DFT results

* palladium lead arsenide Pd5PbAs (P4/mmm, tetragonal), -2.4% biaxial strain in the (001) plane, other dimensions held: r²SCAN reflectance at 589 nm 64.16 %, refractive index at 589 nm 3.131, extinction coefficient at 589 nm 4.228, refractive index at 193 nm 1.609, extinction coefficient at 193 nm 1.710
* ordered Cd0.125Mg0.375Zn0.5Se (P3m1, trigonal): r²SCAN electron effective mass 0.16 m_e
* cubic KMnCl3, at 2 GPa: r²SCAN magnetic moment 0.00 μB/atom
* intermetallic Nb8Pt (Fmmm, orthorhombic): MACE-MPA-0 (machine-learned potential) shear modulus (Hill average) 43.48 GPa, Young's modulus (Hill average) 121.5 GPa, Poisson's ratio (Hill average) 0.397, longitudinal speed of sound in a polycrystal 5.128 km/s, transverse speed of sound in a polycrystal 2.116 km/s, elastic Debye temperature 272.9 K
* InGa2TeSe2, 2D slab, +1% uniaxial strain in its plane, at right angles to a shortest lattice vector: GGA-PBEsol (remark: doubtful) ionization potential 5.16 eV
* lacunar spinel V4GaS8 (F-43m, cubic): r²SCAN density of states within about 0.4 eV of the Fermi level 0.655 states/eV per atom
* Al4CN2O (I-42m, tetragonal): r²SCAN shear modulus (Hill average) 111.7 GPa, Young's modulus (Hill average) 279.9 GPa, elastic constant C11 259.9 GPa, elastic constant C12 157.7 GPa, elastic constant C13 142.9 GPa
* Hf5Mn4Co (P4/mmm), on the lattice of Hf5Ru4Co: HSE12s theoretical band gap 0.00 eV
* intermetallic W5Ag3 (C2/m, monoclinic): PET-OMat-S (machine-learned potential) shear modulus (Hill average) 40.53 GPa, Young's modulus (Hill average) 114.1 GPa, Poisson's ratio (Hill average) 0.407, longitudinal speed of sound in a polycrystal 4.081 km/s, transverse speed of sound in a polycrystal 1.614 km/s, elastic Debye temperature 213.5 K
* intermetallic CoPt6Mn5 (Cmmm, orthorhombic): GGA-PBEsol volume 13.9 Å³/atom
* Ag6Si2O7 (P2/c, monoclinic): r²SCAN formation energy -1.31 eV/atom
* intermetallic Fe5Ni6Al (Immm, orthorhombic), +1.5% uniaxial strain along [001], other dimensions held: HSE magnetic moment 1.58 μB/atom
* AgCuHgSnSe4 (C2, monoclinic): LDA volume 25.5 Å³/atom
* intermetallic CrAu2 (I4/mmm, tetragonal), -1.2% uniaxial strain along [001]: r²SCAN+rVV10 volume 16.6 Å³/atom
* intermetallic YGa3 (I4/mmm, tetragonal): r²SCAN density of states within about 0.4 eV of the Fermi level 0.458 states/eV per atom
* GeSc4Se7 (P-3m1, trigonal), +0.75% uniaxial strain along [11-20]: HSE theoretical smallest direct gap 1.926 eV
* AuIn2SnBi (P3m1): HSE12s density of states within about 0.2 eV of the Fermi level 0.404 states/eV per atom
* Pb5STe4 (R-3m): AM05 formation energy -0.39 eV/atom
* intermetallic AgCd (Pm-3m, cubic), +2.25% biaxial strain in the (001) plane: PET-OMat-S (machine-learned potential) (remark: without LO-TO splitting) highest zone-center phonon 122 cm-1
* Sn2MgO3 (Pmn21): BLYP electron effective mass 0.53 m_e
* Y3CoZn2 (P4/mmm): r²SCAN density 5.847 g/cm³, mean distance to the nearest neighbour 3.019 Å, lattice constant a 3.496 Å, lattice constant c 10.60 Å, mean distance from the Co site to its 8 nearest neighbours 2.968 Å
* C18H10S4 (P-1, triclinic): r²SCAN+D3(BJ) theoretical smallest direct gap 1.055 eV
* intermetallic LuV2 (P6/mmm, hexagonal): MACE-MPA-0 (machine-learned potential) (remark: doubtful: it relaxed to a cell whose proportions differ from the given one's by over 8%) volume 18.7 Å³/atom
* Kr (Fm-3m, cubic), at 4.5 GPa: rVV10 theoretical band gap 7.17 eV [experiment: Kr (solid, Fm-3m) at ambient pressure: band gap 11.6 eV (single crystal)]
* intermetallic Ni3Cu6Sn2Bi (P3m1, trigonal): HSE density of states within about 0.4 eV of the Fermi level 0.264 states/eV per atom
* K2UO4 (I4/mmm), +3% biaxial strain in the (100) plane: r²SCAN lowest optical phonon at the zone centre (negative if imaginary) 88.72 cm⁻¹, mean electronic relative permittivity 3.484, long-wavelength refractive index (mean over directions) 1.867
* Ti2S3Te (P3m1), at 4 GPa: PBEsol+DMFT largest lasting moment of a d shell in the paramagnet 0.095 μB, largest instantaneous moment of a d shell 1.530 μB, mass enhancement of the quasiparticles 1.063
* intermetallic CoMn (P3m1, trigonal), -2.4% biaxial strain in the (10-10) plane: CHGNet 0.3.0 (machine-learned potential) energy relative to the unstrained cell 10.94 meV/atom, mean in-plane stress, positive in tension -6.819 GPa
* C18H22Al2O4Se2 (P-1, triclinic), at 2 GPa: DD-r²SCANH theoretical smallest direct gap 6.205 eV
* C16H30Si2 (P-1), at 2 GPa: TASK theoretical band gap 4.07 eV
* WPtS2Se2 (Pm, monoclinic): rev-vdW-DF2 density of states within about 0.2 eV of the Fermi level 0.603 states/eV per atom
* ordered Sb2S1.5Te1.5 (Cm, monoclinic): PET-OMat-S+D3(BJ) (machine-learned potential) formation energy -0.20 eV/atom